Formula & System & Theory & Remark & Result \\
\hline
hydroxylated (101) face of α-cristobalite SiO2 with 4.9 OH nm⁻² present as single silanols & band of the skeletal bend at CH bonded to two C and Hf (the lower in wavenumber of 2 such; 2 modes per cell) at the reacting site before the step O-Hf(C5H5)(NMe2)2* → O-HfH(C5H5)(NMe2)* + MeN=CH2 (earlier: HfCp(NMe2)3 binds at O-H and loses NMe2 as HNMe2), supercell cross-section 1.6 nm² & GGA-PBEsol & such values missed their lab check in r2SCAN+rVV10 & intensity-weighted mean harmonic frequency 613 1/cm \\
otherwise clean Si(001)-2×1 & band of the Ge-H stretch of GeH bonded to three Si (one mode per cell) at the reacting site before the step Cl* + H* → HCl(g) (at neighbouring atoms of two dimers in one row (Si-Cl and Ge-H)), 2.4 nm² cell & rev-vdW-DF2 & - & harmonic frequency 2002 1/cm \\